Simulation summary

We ran r2SCAN on the silicon-nitrogen pair (Si_Hf–N_i) in monoclinic HfO2 (q = +1, point group C1) and found that its minimum N-O bond distance at the defect site is 1.416 Å, its average Si–O bond length over 3 bonds to the defect Si is 1.636 Å and its total magnetic moment (spin contribution) is 0 μ_B.
When Ni3Sn-type La3Al (P63/mmc) (r2SCAN structure) is calculated with HSE06 + Boltzmann transport with a constant relaxation time (remark: the same calculation in r2SCAN missed its lab check on Hall coefficients for a constant mean free path; a component's sign depends on the scattering that is assumed), the ordinary RH at 295 K (H ∥ a, low-field limit, negative if electron-like) is 0.041 ×10⁻¹⁰ m³/C, the RH (ordinary, B → 0, B ∥ c, T = 295 K, negative if electron-like) is -3.33 ×10⁻¹⁰ m³/C and the ordinary ⟨RH⟩ (295 K, B → 0, orientation average) is -1.08 ×10⁻¹⁰ m³/C.
When the hydrogen-hydrogen pair (H_i–H_i) in cubic BAs (lowest formation energy configuration for each q) is calculated with HSE06 (remark: not checked against measurements), the P_min (q = 0), lowest principal value of the elastic dipole tensor Pij (P > 0 for expansion) is 6.9 eV, the second-largest principal component of the elastic dipole tensor for charge state 0 (positive if the defect expands the lattice) is 6.9 eV and the largest principal value of the elastic dipole tensor in charge state 0 (positive for lattice expansion) is 17.4 eV.
When polar orthorhombic (Pca21) Hf0.5Zr0.5O2 with Ni on 6.25% of the cation sites and compensating vacancies on 3.12% of the O sites (σ = 0, Hf15Zr15Ni2O62 SQS (one configuration), homogeneous P reversal through Pbcm, O anions traversing the metal planes) is calculated with HSE06 on r2SCAN+rVV10 geometries (remark: not checked against measurements), the energy barrier to polarisation reversal, ΔEb is 186.9 meV per formula unit.
When the reaction O-H* + MoCl5 → O-MoCl4* + HCl (first ligand exchange) on α-cristobalite SiO2(101) surface with a single-silanol density of 4.9 nm⁻² (1.63 nm² supercell) is calculated with transition-state theory on rev-vdW-DF2//r2SCAN+rVV10 (remark: r2SCAN+rVV10 missed its lab check on barriers), the lg(r/s⁻¹) per free surface site, gas → TS, 1 Torr, 100 °C is 1.9, the lg(r/s⁻¹) per free surface site, gas → TS, 1 Torr, 200 °C is 1.3, the lg(r/s⁻¹) per free surface site, gas → TS, 1 Torr, 300 °C is 0.9, the lg(r/s⁻¹) per free surface site, gas → TS, 1 Torr, 400 °C is 0.6, the log10 of the surface reaction rate constant in s⁻¹, starting from the adsorbed state, at 100 °C is 5.4 and the log10 of the surface reaction rate constant in s⁻¹, starting from the adsorbed state, at 200 °C is 6.8.
When the aqueous reaction SiF(NH2)2(N(SiH3)2) + H3PO4 → SiF(NH2)2(OP(O)(OH)2) + SiH3(NHSiH3) (1 mol dm⁻³ in pure water, undissociated forms, no explicit solvent) is calculated with LC-ωPBE-D3(BJ)/SMD//B3LYP-D4 (remark: checked against only a few measurements), the ΔrG(25 °C) is -39.8 kJ/mol.
When the gas-phase reaction GeCl3(NiPr2) → GeCl3(NHiPr) + propene is calculated with PBE0-D3(BJ) (remark: not checked against measurements), the enthalpy of activation at 298 K (one step) is 265.4 kJ/mol and the ΔS‡ (298 K, 1 bar), one step is 9 J/(mol K).
When polar orthorhombic (Pca21) ZrO2 with Ge on 3.12% of the cation sites (stress-free, one quasi-random Zr31GeO64 cell, lowest unconstrained path found for polarization reversal in 32 formula units) is calculated with HSE06 on r2SCAN+rVV10 geometries (remark: not checked against measurements), the energy barrier to polarisation reversal, ΔEb is 15.7 meV per formula unit.